crystal; symmetry; case; functional; average DOS within approximately ±0.4 eV of the Fermi level [states/eV per atom]
MoIr2Al8; Immm; neutral O interstitial, 44-atom supercell; DFT (PBEsol); 0.252